Computed values

Task: estimate the transition-state theory on RPBE with PBEsol's prefactor result for an isolated Mo adatom at a close-packed step edge of Nb(110) (remark: the same calculation in r2SCAN+rVV10 missed its lab check on barriers; the adatom is metastable, as it's lower once it enters or rearranges the surface; the slab's magnetism may be an artefact; the prefactor is assumed, and may be tenfold off).
Answer: push-out rate per path for descending the step at 25 °C 8.7e+07 s⁻¹, push-out rate per path for descending the step at 100 °C 6.3e+08 s⁻¹, push-out rate per path for descending the step at 250 °C 6.1e+09 s⁻¹ and push-out rate per path for descending the step at 400 °C 2.1e+10 s⁻¹